Pb5S4Te (space group R-3m) (-2% biaxial strain in the (11-20) plane) was studied in PET-OMat-S (machine-learned potential) (remark: without LO-TO splitting), where its highest-frequency Γ mode without LO–TO splitting equals 226 cm-1.